HSE06 gives a (010)-oriented surface of Sr3Au4Al2 (No. 12) (6.9 Å thick film) (remark: doubtful: it includes the strain energy of another functional's geometry) a surface energy of 0.8 J/m2.

MACE-MPA-0 (machine-learned potential) predicts that the (100) surface of SrCaTi2O6 (I-42m) (8.1 Å film) has a surface energy of 0.9 J/m2.

PBEsol gives a (11-20)-oriented surface of ZrTa2NbN4 (No. 187) (4.5 Å thick film) a surface energy of 2.7 J/m2.

HSE06 gives the (110) surface of ScTiIrNi (F-43m) (8.8 Å film) (remark: doubtful: it includes the strain energy of another functional's geometry) a surface energy of 1.5 J/m2.

HSE06 gives the (110) surface of HfTa3WC5 (I4mm) (4.5 Å film) (remark: doubtful: it includes the strain energy of another functional's geometry) a surface energy of 1.8 J/m2.

r2SCAN predicts that the (11-20) surface of BaLa2Co (R-3m) (4.0 Å film) has a surface energy of 0.6 J/m2.

MS0 predicts that the (001) surface of BaPt4Si4 (I4/m) (6.9 Å film) (remark: doubtful: it includes the strain energy of another functional's geometry) has a surface energy of 1.2 J/m2.

LDA predicts that the (100) surface of ZnAs2 (P43212) (8.0 Å film) (remark: doubtful: it includes the strain energy of another functional's geometry) has a surface energy of 0.9 J/m2.

r²SCAN+SOC predicts that a (11-20)-oriented surface of Y5N (No. 166) (5.2 Å thick film) (remark: doubtful: it includes the strain energy of another functional's geometry) has a surface energy of 1.2 J/m2.

r²SCAN+D3(BJ)-ATM gives the (100) surface of LuCuO3 (Pnma) (12.2 Å film) a surface energy of 1.4 J/m2.

MACE-MPA-0 (machine-learned potential) gives a (100)-oriented surface of magnesium selenate (No. 82) (13.5 Å thick film) a surface energy of 0.4 J/m2.

r2SCAN predicts that a (100)-oriented surface of Pd5Ag4 (No. 139) (4.2 Å thick film) has a surface energy of 1.6 J/m2.